Pb2CdCl6 in I4/mmm
functional: PBE
V/N: 28.3 Å3/atom

Sn3Ge3N8 in R3, -2.4% biaxial strain in the (0001) plane, other dimensions held
functional: HSE06@PBE
computed E_gap: 2.21 eV

TiTaSiGe in Pmmm, -1% biaxial strain in the (001) plane
functional: PET-OMat-S (machine-learned potential)
V/N: 15.8 Å3/atom

ordered PdGe0.5Si0.5 in P2_1/m, ε_[010] = +2.25%, uniaxial
functional: PET-OMat-S (machine-learned potential)
V/N: 16.0 Å3/atom

TaCrC2 in R-3m, fixed TaWC2 cell
functional: PBEsol
computed E_gap: 0.00 eV

FeNiB2 in Pmn21, +1% biaxial strain in the (001) plane
functional: LDA
strain energy Es: 2.512 meV per atom
mean in-plane stress (negative in compression): 5.224 GPa

cubic perovskite BaTiO3
functional: LDA
remark: doubtful: it includes the strain energy of another functional's geometry
energy per atom referenced to the Amm2 structure: -6.79 meV per atom

nevskite (BiSe), (0001) biaxial strain, ε = -0.5%
functional: r2SCAN+D3(BJ)
strain energy Es: 0.388 meV per atom
mean in-plane stress (negative in compression): -0.395 GPa

Hf2ZrCr2N5 in R3m
functional: MACE-MPA-0 (machine-learned potential)
c44: 126.2 GPa
Poisson's ratio (Voigt–Reuss–Hill average): 0.284
longitudinal wave speed cL in a polycrystal: 6.232 km s⁻¹
vt (polycrystal): 3.420 km s⁻¹
Debye temperature from elastic constants: 516.8 K

PbBeS2 in I4/mcm
functional: PET-OMat-S (machine-learned potential)
remark: without LO-TO splitting
ω_max(Γ): 477 cm^-1

Ag3Bi2SbS6 in P-3m1
functional: SevenNet-0 (machine-learned potential)
remark: without LO-TO splitting
ω_max(Γ): 251 cm^-1

VTaO2Se2 in Cmmm
functional: BLYP
maximum atom-resolved spin moment: 1.195 μ_B

GeSi5 in P3m1
functional: r²SCAN
V/N: 20.5 Å3/atom

ZrSnSSe3, free-standing 2D crystal
functional: HSE03
remark: doubtful: the run may have ended in a false, metastable or unconverged electronic or spin state
electron work function: 6.32 eV

ordered ZnS0.5Se0.5 in P3m1, (0001) biaxial strain, ε = +3%
functional: LDA
strain energy Es: 16.67 meV per atom
mean in-plane stress (negative in compression): 4.212 GPa

ScAlN2 in R-3m, +1% biaxial strain in the (0001) plane
functional: LDA
V/N: 9.7 Å3/atom